HSE06 gives SnSrN2 in R-3m a calculated smallest valence-to-conduction band separation at the same k-point of 2.24 eV and a calculated band-gap energy (incl. SOC) of 2.24 eV.

r2SCAN predicts that Cd2AgTlSe4 in I-4 has a bulk elastic modulus of 49 GPa.

HSE06 gives HgAg2GeSeS3 in Cm a calculated smallest valence-to-conduction band separation at the same k-point of 1.06 eV, a calculated band-gap energy (incl. SOC) of 1.05 eV, a density of 5.71 g/cm³ and a formation energy with respect to competing phases of 14 meV atom⁻¹.

r2SCAN gives the (3 1 1) facet of SnAuMn in F-43m a surface energy γ of 1.08 J m-2.